PBEsol+DMFT gives BaPbHfNbO6 (I-4m2, #119) a largest lasting magnetic moment of any d shell in the paramagnetic regime of 0.404 μ_B, an instantaneous d-shell moment (maximum over sites) of 1.477 μ_B and a ratio of the quasiparticle effective mass to the band mass of 1.390.